Computed values

[r²SCAN] (Ga0.75Sc0.25)2O3 (space group C2/m, monoclinic), random alloy: atomic volume = 11.1 A^3/atom